SrBeAsH (P3m1), (11-20) surface, 5.9 Å film; PBEsol; surface formation energy 0.93 J/m2
Li2Ba2SbBi(11-20) slab (P-6m2), 7.4 Å slab; r2SCAN; surface formation energy 0.71 J/m2
In (P4132), (001) surface, 8.1 Å film; r2SCAN+rVV10; surface formation energy 0.48 J/m2; vs experiment: In (phase not stated): mean surface energy 0.674 J/m² (high temperature, printed temperature unit doubtful)
Hf3RuCu2(101) slab (P4/mmm), 9.1 Å slab; optB88-vdW (remark: doubtful: it includes the strain energy of another functional's geometry); surface formation energy 2.37 J/m2
PuGe3(111) slab (Pm-3m), 7.2 Å slab; PBEsol (remark: not the ground state); surface formation energy 1.05 J/m2
Ti6AuAs2(10-10) slab (P-62m), 6.1 Å slab; r2SCAN+D3(BJ)-ATM+SOC (remark: doubtful: it includes the strain energy of another functional's geometry); surface formation energy 2.21 J/m2
Pd3CuGa2(110) slab (P4/mmm), 6.6 Å slab; MACE-MPA-0 (machine-learned potential); surface formation energy 0.87 J/m2
V5Mo4Rh(101) slab (P4/mmm), 8.9 Å slab; r2SCAN+SOC; surface formation energy 3.13 J/m2
UAs(001) slab (Fm-3m), 8.5 Å slab; PBEsol; surface formation energy 1.14 J/m2
SrRhGa(100) slab (P4/nmm), 13.1 Å slab; HSE06 (remark: doubtful: it includes the strain energy of another functional's geometry); surface formation energy 1.01 J/m2
LiZnPO4(100) slab (I-4), 7.1 Å slab; vdW-DF3-opt1 (remark: doubtful: it includes the strain energy of another functional's geometry); surface formation energy 0.78 J/m2
Na3TaS4(100) slab (I-42m), 6.2 Å slab; HSE06; surface formation energy 0.20 J/m2
Ti3RhZn2(110) slab (P4mm), 8.8 Å slab; SevenNet-0 (machine-learned potential); surface formation energy 1.37 J/m2
ordered Mg0.2Cd0.2Hg0.6S(11-20) slab (R3m), 6.2 Å slab; PBEsol+D3 (remark: doubtful: it includes the strain energy of another functional's geometry); surface formation energy 0.65 J/m2
FeCoPtNi(11-20) slab (R3m), 3.9 Å slab; r2SCAN; surface formation energy 2.10 J/m2
HfB(001) slab (Cmcm), 9.6 Å slab; HSE06 (remark: doubtful: it includes the strain energy of another functional's geometry); surface formation energy 2.92 J/m2
CaSn2Bi2(001) slab (Cmcm), 4.6 Å slab; r2SCAN (remark: doubtful: it includes the strain energy of another functional's geometry); surface formation energy 0.32 J/m2
W2Mo8Cr (C2/m), (100) surface, 7.6 Å film; r2SCAN+rVV10; surface formation energy 4.09 J/m2
In3PAs2 (I-4m2), (100) surface, 6.4 Å film; r2SCAN; surface formation energy 0.66 J/m2
MoPt(101) slab (P4/mmm), 6.8 Å slab; BEEF-vdW; surface formation energy 2.25 J/m2
Mg8Au3Sn2(010) slab (Cmmm), 6.8 Å slab; optB88-vdW (remark: doubtful: it includes the strain energy of another functional's geometry); surface formation energy 0.72 J/m2
Sr2ScNbO6 (P21/c), (010) surface, 5.7 Å film; SevenNet-0 (machine-learned potential); surface formation energy 0.89 J/m2
GaSb(0001) slab (R-3m), 14.2 Å slab; HSE12s (remark: doubtful: it includes the strain energy of another functional's geometry); surface formation energy 0.81 J/m2
YSc2ZrSb2(100) slab (I4mm), 8.3 Å slab; r2SCAN+SOC (remark: doubtful: it includes the strain energy of another functional's geometry); surface formation energy 1.21 J/m2